First-principles data

When the gas-phase ion-pair formation e⁻ + GeMe3(NHMe) → GeMe2(NHMe)⁺ + CH3⁻ + e⁻ is calculated with ωB97M-V//ωB97X-D3(BJ) (remark: not checked against measurements), the thermochemical threshold energy at 0 K is 9.02 eV.
We ran ωB97M-V//ωB97X-D3(BJ) on the gas-phase dissociation nBuSH⁻ (in loosely held pieces) → nPr⁻ + CH2SH (parent molecule: 1-butanethiol) (remark: not checked against measurements; the ion is at best metastable) and found that its dissociation energy at 0 K is 2.95 eV.
When the etch step (*Si)2(*SiCl)Si• + CCl4(g) → (*Si)2(*SiCl)SiCl + CCl3(g) (the dangling bond taking Cl from CCl4) on Si(100)-(2×1), with one Cl on each dimer atom (1.18 nm² cell) is calculated with RPBE//r2SCAN+rVV10 (remark: not checked against measurements), the reaction energy (from the separated reactants to the separated products) is -1.14 eV, the reaction energy (from the separated reactants to the adsorbed products, before desorption) is -1.03 eV and the desorption energy of the gaseous product is -0.11 eV.
When gaseous Ru(CO)4(CNMe) (name: tetracarbonyl(methyl isocyanide)ruthenium) is calculated with ωB97M-V without VV10//ωB97X-D3(BJ), the dipole moment is 5.90 D.
We ran HISS on a S dopant on an O site (S_O) in IGZO (InGaZnO4) (P2/m) (ordered cation arrangement, at the O site with 2 Ga and 2 Zn nearest neighbours, mean distance 2.03 Å, net magnetization 1 μB in charge state +1 and 0 μB in charge state 0, metastable structure in charge state 0) (remark: one charge is never the lowest (negative U); such values missed their lab check) and found that its emission width at 0 K (electron capture at charge +1) is 0.46 eV.
We ran scalar-relativistic r2SCAN on an isolated pair of neutral Li and N atoms (lowest electronic state found, the interaction energy over the bare nuclei's repulsion) (remark: not checked against measurements) and found that its screening function (1.2 Å apart) is 0.00801, its screening function (1.3 Å apart) is 0.00189, its screening function (1.4 Å apart) is -0.00243 and its screening function (1.5 Å apart) is -0.00533.
We ran ωB97M-V//ωB97X-D3(BJ) on the oxo-transfer reaction MoO3 + CO → MoO2 + CO2 in the gas phase (remark: this method missed its lab check on activation energies; the saddle lies below the separated products; part of the path wasn't followed, so the barrier may be higher) and found that its transition-state enthalpy at 298 K (relative to the separated reactants, singlet path) is -44.8 kJ/mol.
We ran B2GP-PLYP-D3(BJ)//ωB97X-D3(BJ) on the gas-phase dissociation Si(O)Me → SiMe + O (remark: not checked against measurements) and found that its bond dissociation energy at 0 K is 6.12 eV.
When the gas-phase reaction TaF5(PH3) → TaF5 + PH3 is calculated with PBE0-D3(BJ) (remark: not checked against measurements), the bond dissociation enthalpy at 298 K is 55.9 kJ/mol and the reaction entropy at 298 K and 1 bar is 120 J/(mol K).
We ran binary-encounter-Bethe (BEB) theory on Hartree-Fock orbitals with an ωB97M-V threshold on gaseous AlH(nBu) (name: butylhydridoaluminium) (remark: not checked against measurements) and found that its electron-impact ionization rate coefficient (Maxwellian electrons, kT = 2 eV) is 1e-15 m³/s, its electron-impact ionization rate coefficient (Maxwellian electrons, kT = 3 eV) is 5.3e-15 m³/s, its electron-impact ionization rate coefficient (Maxwellian electrons, kT = 5 eV) is 2.6e-14 m³/s and its electron-impact ionization rate coefficient (Maxwellian electrons, kT = 10 eV) is 1.1e-13 m³/s.
We ran LAK on r2SCAN geometries on an In atom (bonded to 5 O; to 6 O without the defect; 3.47 Å from the defect) at an O vacancy holding one H (charge +1; as H on metal; the missing O was bonded to 3 In and 1 Zn; nearest metals Zn at 1.9 Å, In at 2.2 Å, In at 2.3 Å, In at 2.7 Å and Zn at 3.6 Å) in amorphous 1:1:2 indium-gallium-zinc oxide (remark: such values missed their lab check, which had only other elements; a learned potential made the glass; includes a lasting rearrangement of the glass) and found that its quadrupole coupling C_Q of ¹¹⁵In is -324 MHz.
We ran HSE06 on wurtzite Zn0.67Mg0.33O with Ce on 4.17% of the cation sites and compensating vacancies on 4.17% of the cation sites (stress-free, one quasi-random Zn28Mg16Ce2O48 cell) (remark: not checked against measurements) and found that its lattice constant a is 3.304 Å and its lattice constant c is 5.099 Å.
When the reaction Ru(Me-amd)* → Ru* + Me-amd* on Ru(10-11) (Me-amd: N,N'-dimethylacetamidinate) is calculated with harmonic transition-state theory on rev-vdW-DF2 (remark: this method missed its lab check on barriers), the log10 of the forward rate constant in s⁻¹ (200 °C) is 9.1, the log10 of the forward rate constant in s⁻¹ (300 °C) is 9.9, the log10 of the forward rate constant in s⁻¹ (400 °C) is 10.6 and the log10 of the backward rate constant in s⁻¹ (300 °C, per site at unit coverages) is 6.8.
We ran ωB97M-V//ωB97X-D3(BJ) on the gas-phase dissociative ionization e⁻ + W(NtBu) → W⁺ + NtBu + 2 e⁻ (remark: not checked against measurements) and found that its thermochemical threshold energy at 0 K is 12.94 eV.
We ran rev-vdW-DF2 on an ordered monolayer of the thiol C12H26S (R-SH → RS* + ½ H2, R = dodecyl) on Ag(111) (clean surface) (molecules packed at 4.63 per nm², 1 to a cell) (remark: this kind of calculation missed its lab check; without the metal adatoms that real thiolates bind) and found that its monolayer thickness (from the uncoated surface's top atom to the molecules', not counting H) is 14.5 Å.
When the gas-phase EI fragmentation pathway CrO2H2 + e⁻ → CrO2H + H⁺ + 2e⁻ is calculated with B2GP-PLYP-D3(BJ)//ωB97X-D3(BJ) (remark: not checked against measurements; the double hybrid and the other functionals disagree; spin-contaminated), the thermochemical threshold energy at 0 K is 18.04 eV.
When a two-atom system of uncharged Br and Kr in free space (lowest state found, E(AB) − E(A) − E(B)) is calculated with scalar-relativistic MP2 (remark: not checked against measurements), the interaction energy (2 Å apart) is 4.686 eV, the interaction energy (2.2 Å apart) is 2.249 eV, the interaction energy (2.4 Å apart) is 1.046 eV, the interaction energy (2.6 Å apart) is 0.467 eV, the interaction energy (2.8 Å apart) is 0.193 eV and the interaction energy (3 Å apart) is 0.064 eV.
When one CO2 molecule in Si27C18O45H54 supercell representing low-k OSG (SiCOH) with 2 terminal methyls per 3 Si (at the top of the barrier in one periodic cell's bottleneck, closest contact 2.33 Å between O of the gas and H of the glass, opening centred 1.68 Å from the nearest atom of the undisturbed structure) is calculated with r2SCAN+rVV10 (remark: the glass is a bond-switching model), the harmonic wavenumber of the guest with the glass held still (7th highest mode) is 100 cm-1 and the harmonic wavenumber of the guest with the glass held still (8th highest mode) is 70 cm-1.
When the gas-phase dissociative ionization e⁻ + Cu(nacnac)(CO) → Cu(nacnac) + CO⁺ + 2 e⁻ (nacnac: N,N'-dimethyl-2,4-pentanediiminato) is calculated with ωB97M-V//ωB97X-D3(BJ) (remark: not checked against measurements), the thermochemical threshold energy at 0 K is 15.42 eV.
When one O2 molecule on free-standing monolayer 1H-WS2 with two S vacancies, one in each face and as close as they can be (dissociated and chemisorbed) is calculated with r2SCAN+rVV10 (remark: one such state, which may not be the lowest), the distance of its centre of mass from the sheet's mid-plane is 0.00 Å, the lateral distance of its centre of mass from the defect's centre is 0.00 Å, the Bader charge of the molecule's atoms together is -2.16 e, the shortest distance from the molecule's O to the sheet's W is 2.07 Å, the O-O distance between the molecule's formerly bonded atoms is 2.351 Å and the largest displacement of an atom of the sheet is 0.07 Å.
When a single W adatom on Ta(110) with Co in a quarter of its top layer is calculated with PBEsol (remark: the same calculation in r2SCAN+rVV10 missed its lab check on metal adatoms; the adatom is metastable, as it's lower once it enters or rearranges the surface; the added element's arrangement is assumed), the adsorption energy from the free atom (negative if bound) is -7.681 eV.
We ran ωB97M-V//PBE0-D3(BJ) on the gas-phase reaction HfEtCl3 → HfHCl3 + C2H4 (remark: not checked against measurements; the saddle lies below the separated products) and found that its activation enthalpy at 298 K (one step) is 128.0 kJ/mol, its Gibbs energy of activation at 298 K and 1 bar (one step) is 134 kJ/mol, its Gibbs energy of activation at 500 K and 1 bar (one step) is 137 kJ/mol and its Gibbs energy of activation at 700 K and 1 bar (one step) is 140 kJ/mol.
We ran rev-vdW-DF2//r2SCAN+rVV10 on MoO2Cl2 adsorbed on a full inhibitor layer of HCOOH (bound by HCOOH → CHO2* + ½ H2; 5.6 per nm²), less one molecule per cell, on clean (100) surface of TiN (1.78 nm² supercell) (remark: not checked against measurements) and found that its molecular adsorption energy (negative if bound) is -1.59 eV.
We ran r2SCAN+rVV10 on a free-standing (111) film of 5 cation layers cut from cubic (Fm-3m) HfO2 (at +3% biaxial strain, bare, held to its symmetry) (remark: not checked against measurements; keeps its phase only while its symmetry is held; the k-mesh can miss a band edge) and found that its electron affinity (from the bulk band edge, mean of both faces) is 2.69 eV.
We ran ωB97M-V//ωB97X-D3(BJ) on gaseous Ir(acac)(chd) (name: (acetylacetonato)(1,3-cyclohexadiene)iridium) (remark: not checked against measurements) and found that its vertical ionization energy is 7.01 eV, its adiabatic ionization energy is 6.80 eV, its adiabatic electron affinity is 0.09 eV and its anion vertical detachment energy is 0.32 eV.
When gaseous WF2Cl2 (name: dichlorodifluorotungsten) is calculated with PBE0-D3(BJ)//ωB97X-D3(BJ) (remark: not checked against measurements), the vertical ionization energy is 8.65 eV, the adiabatic ionization energy is 8.17 eV, the vertical electron affinity is 1.07 eV, the adiabatic electron affinity is 2.34 eV and the anion vertical detachment energy is 2.80 eV.
We ran PBE0-D3(BJ)//ωB97X-D3(BJ) on the gas-phase ion-pair formation e⁻ + GaBr3(PMe3) → GaBr3⁻ + PMe3⁺ + e⁻ (remark: not checked against measurements) and found that its thermochemical threshold energy at 0 K is 7.16 eV.
We ran r2SCAN+rVV10 on an N atom (bonded to H, C and N) of gaseous benzotriazole (isolated molecule) and found that its bond length N-H is 1.01 Å, its bond length N-C is 1.36 Å and its bond length N-N is 1.36 Å.
When Ag2LaSi2 (I4/mmm) (relaxed using the r2SCAN functional) is calculated with PBEsol, the product ρλ of resistivity and mean free path (constant mean free path, along a) is 20.8 ×10⁻¹⁶ Ω m², the product ρλ of resistivity and mean free path (constant mean free path, along c) is 17.5 ×10⁻¹⁶ Ω m² and the product ρλ of resistivity and mean free path (constant mean free path, from the conductivity's mean over directions) is 19.6 ×10⁻¹⁶ Ω m².
When wurtzite GaN alloyed with Ca and Hf at 8.33% and 8.33% of the cation sites, respectively (zero pressure, single Ga40Ca4Hf4N48 SQS realization, uniform (no nucleation or domain walls) switching through the layered hexagonal structure) is calculated with PBEsol (remark: the same calculation in r2SCAN+rVV10 missed its lab check; real films switch at far lower fields), the intrinsic coercive field from the path's steepest slope (forward) is 29.8 MV/cm and the intrinsic coercive field from the path's steepest slope (backward) is 27.0 MV/cm.
When the Cl⁻ + HfCl3·py channel in gas-phase DEA to the pyridine adduct HfCl4·py (py: pyridine) is calculated with B2GP-PLYP-D3(BJ)//ωB97X-D3(BJ) (remark: not checked against measurements), the thermochemical threshold energy at 0 K is 1.36 eV.
When the gas-phase dissociative ionization e⁻ + Ru(allyl)Cl(CO) → Ru(allyl)Cl + CO⁺ + 2 e⁻ is calculated with r2SCAN-D4//ωB97X-D3(BJ) (remark: not checked against measurements), the thermochemical threshold energy at 0 K is 16.18 eV.